Calculated properties

optB88-vdW gives orthorhombic Pd2B (Pnnm) a N(E) within ~0.2 eV of EF of 0.275 states/eV per atom.

HSE12 predicts that Heusler MnRh2Sn (Fm-3m) has a N(E) within ~0.2 eV of EF of 0.228 states/eV per atom, a spin polarisation of the electronic states near the Fermi level of 70.54 % and a maximum spin magnetic moment on a single atom of 4.349 μB.

r2SCAN+SOC predicts that tetragonal RhAu (I41/amd) has a N(E) within ~0.2 eV of EF of 0.751 states/eV per atom, a maximum spin magnetic moment on a single atom of 1.014 μB and a maximum absolute site-resolved orbital moment m_orb of 0.037 μB.

HSE predicts that BaZn2Si2 (P-3m1) has a N(E) within ~0.2 eV of EF of 0.513 states/eV per atom.

GGA-PBEsol predicts that monoclinic Ti2Ag3 (C2/m) (remark: doubtful: two programs disagree under PBEsol) has a N(E) within ~0.2 eV of EF of 0.959 states/eV per atom and a maximum spin magnetic moment on a single atom of 0.869 μB.

LDA predicts that orthorhombic BaAgZn2Ga (Imm2) (at 2 GPa) has a N(E) within ~0.2 eV of EF of 0.505 states/eV per atom.

optB86b-vdW predicts that cubic Ag3TeO4F (P-43m) has a N(E) within ~0.2 eV of EF of 0.340 states/eV per atom.

HSE gives orthorhombic Pd3Ga2B (Pmm2) a N(E) within ~0.2 eV of EF of 0.270 states/eV per atom.

r²SCAN gives tetragonal Ni3CuAl2 (P4/mmm) a N(E) within ~0.2 eV of EF of 0.503 states/eV per atom, a Drude plasma energy ħω_p averaged over directions of 5.692 eV, an in-plane Drude plasma frequency of 6.209 eV, a Drude plasma energy ħω_p along the c axis of 4.482 eV, a product of resistivity and electron mean free path, averaged over directions of 8.484 10⁻¹⁶ Ω m² and a bulk resistivity × MFP, basal plane of 7.683 10⁻¹⁶ Ω m².

AM05 gives SrIrFeB2 (I-4m2) a N(E) within ~0.2 eV of EF of 0.714 states/eV per atom, a spin polarisation of the electronic states near the Fermi level of -40.54 % and a maximum spin magnetic moment on a single atom of 0.510 μB.

HSE gives tetragonal Zr2Mg (I4/mmm) (on the lattice of Zr2Cd) a N(E) within ~0.2 eV of EF of 0.562 states/eV per atom and an average band velocity magnitude at EF of 3.859 10⁵ m/s.

HSE predicts that CaScS2 (R-3m) has a N(E) within ~0.2 eV of EF of 0.345 states/eV per atom and an average band velocity magnitude at EF of 6.020 10⁵ m/s.